Ir5Nb in Cmmm / MACE-MPA-0 (machine-learned potential) / VRH shear modulus G 189.3 GPa / VRH Young's modulus 483.3 GPa / ν_VRH 0.276 / longitudinal sound velocity vl (polycrystalline) 5.612 km s⁻¹ / polycrystalline transverse sound velocity 3.120 km s⁻¹ / elastic-constant Debye temperature TD 419.5 K
HfO6SiSn2 in R3 / r2SCAN+rVV10 / orientationally averaged effective hole mass (harmonic average) 0.470 m_e